Simulation summary

r²SCAN run on (100) NiCrSrP2 surface in I-4m2, d_slab = 7.6 Å (remark: doubtful) finished: workfunction = 4.00 eV